Calculated properties

Q: What does DFT-LDA give for SnHgSeTe in R3m, #160 (remark: without LO-TO splitting)?
A: The highest zone-center phonon frequency is 132 cm⁻¹.

Task: estimate the PET-OMat-S (machine-learned potential) result for ZrNb$_{3}$Si$_{2}$Ge$_{2}$ in Pmm2, #25 (remark: doubtful: it relaxed to a cell whose proportions differ from the given one's by over 8%).
Answer: formation energy -0.34 eV per atom

Q: What does GGA-PBEsol give for Mo5Ge3 in I4/mcm (+1.6% biaxial strain in the (001) plane)?
A: The density of states within about 0.4 eV of the Fermi level is 0.678 states/eV per atom.

Q: What does GGA-PBEsol give for HfTi$_{3}$Si$_{4}$ in Pmmm, #47 ((001) biaxial strain, ε = +1.5%)?
A: The density of states within about 0.2 eV of the Fermi level is 0.570 states/eV per atom, the energy relative to the unstrained cell is 3.695 meV/atom and the mean in-plane stress, positive in tension is 2.741 GPa.